1. pristine Co(0001), surface Co atom (bonded to 9 Co, and to 2 C and Mo of the adsorbate; 0.2 Å above the adsorbate-free surface's top heavy atom) beside intact adsorbed Mo(CO)6, adsorbate coverage of 1.19 per nm²: r2SCAN ΔSCF on r2SCAN+rVV10 geometries (remark: its lab check passed, but had no case like this; at best metastable, as a reacted form is lower; about the mean of a spin-split line) ΔBE(Co 2p3/2) vs. the substrate peak -0.14 eV, Co 2p3/2 BE shift from the substrate line (initial-state part only) -0.21 eV, final-state contribution to the Co 2p3/2 core-level shift relative to the substrate peak 0.07 eV